Simulation summary

Compound	Space group	Case	Functional	Result
CdMnO4Zn2	Pm	-	GGA-PBE	density ρ 5.481 g/cm^3; mean distance to the closest neighbouring atom 2.035 Å; unit-cell edge length a 5.541 Å; unit-cell parameter b 3.377 Å; c-axis lattice parameter 5.864 Å; interaxial angle β in the conventional cell 90.37 degrees
O5SbTa	Cmmm	pressurized to 5 GPa	PET-OMAD-S (machine-learned potential)	atomic volume 17.8 A^3/atom
GeTaVS6	-	sheet, +3% uniaxial strain in its plane, at right angles to a shortest lattice vector	LDA	ionization potential 5.80 eV
ordered Cd0.5Hg0.5Te	P3m1	-1% uniaxial deformation along [11-20]	r²SCAN	E_strained − E_unstrained 0.461 meV/atom; σ_uniaxial (tensile > 0) -0.391 GPa